Crystal, Theory, Remark, Result
Sr3Ru on a-HfO2, r2SCAN meta-GGA, a learned potential made the glass, work function of the parted electrode 2.624 eV
1L-ZrNI/1L-In2Se3-up, HSE06 with r2SCAN's spin-orbit shift, "unreliable, as it has next to no gap", theoretical lower sheet's gap 1.504 eV; theoretical upper sheet's gap 1.168 eV